Simulation summary

When C7 Hf4 Ta4 (space group R3m, rhombohedral) (spin-restricted) is calculated with r2SCAN, the ρ_calc is 13.55 g/cm^3, the cohesion energy is 8.26 eV/atom and the DOS at EF is 0.234 per eV per atom.
We ran r2SCAN on Ca2 Hf1 O6 Ti1 (space group P2₁/c, monoclinic) and found that its ρ_calc is 5.62 g/cm^3, its energy above the convex hull of competing phases is 12 meV/atom and its cohesion energy is 6.77 eV/atom.
When Sc3Hf4N8 (space group R-3m) is calculated with r²SCAN+rVV10, the ρ_calc is 9.05 g/cm^3, the energy above the convex hull of competing phases is 110 meV/atom, the cohesion energy is 7.19 eV/atom and the DOS at EF is 0.07 per eV per atom.
When Au1 Cs2 H2 (space group I4/mmm, tetragonal) is calculated with r²SCAN+rVV10, the ρ_calc is 4.24 g/cm^3, the energy above the convex hull of competing phases is 53 meV/atom, the cohesion energy is 2.27 eV/atom and the DOS at EF is 0.35 per eV per atom.
We ran r2SCAN on Au1 Ca2 Ni1 (space group Pmma, orthorhombic) and found that its ρ_calc is 5.87 g/cm^3, its energy above the convex hull of competing phases is 79 meV/atom, its cohesion energy is 3.49 eV/atom and its DOS at EF is 0.65 per eV per atom.
We ran r²SCAN+rVV10 on skippenite (Bi2TeSe2) (space group R-3m) and found that its ρ_calc is 7.55 g/cm^3, its energy above the convex hull of competing phases is 41 meV/atom and its cohesion energy is 2.95 eV/atom. Measurements on it find a density of 7.94 g/cm³ (tetradymite structure, from X-ray cell).
When Cd1 Cu2 Mg3 Rh2 Sb4 (space group Pm, monoclinic) is calculated with r²SCAN+rVV10, the ρ_calc is 7.10 g/cm^3, the energy above the convex hull of competing phases is 140 meV/atom, the cohesion energy is 3.41 eV/atom and the DOS at EF is 0.44 per eV per atom.
When CuAsSe (space group Pnma) is calculated with r²SCAN+rVV10, the ρ_calc is 5.70 g/cm^3, the energy above the convex hull of competing phases is -29 meV/atom, the cohesion energy is 3.46 eV/atom and the DOS at EF is 0.09 per eV per atom. In the lab, CuAsSe (Pbcn) shows a density of 5.5 g/cm³ (single crystal, measured density).
We ran r²SCAN+rVV10 on Ga1 La9 Se11 (space group C2, monoclinic) and found that its ρ_calc is 6.48 g/cm^3, its energy above the convex hull of competing phases is 26 meV/atom and its cohesion energy is 5.57 eV/atom.
When monoclinic Pt₃Si is calculated with r2SCAN, the ρ_calc is 17.10 g/cm^3, the energy above the convex hull of competing phases is 72 meV/atom, the cohesion energy is 5.94 eV/atom and the DOS at EF is 0.16 per eV per atom. In the lab, it shows a density of 17.56 g/cm³ (α, low-temperature, GePt3 type).
When Cl1 O3 Sn2 Y1 (space group P4/nmm, tetragonal) is calculated with r²SCAN+rVV10, the ρ_calc is 5.62 g/cm^3, the energy above the convex hull of competing phases is 46 meV/atom and the cohesion energy is 5.32 eV/atom.
When luzonite-type InGa₃As₄ is calculated with r2SCAN, the ρ_calc is 5.37 g/cm^3, the energy above the convex hull of competing phases is 20 meV/atom and the cohesion energy is 3.22 eV/atom.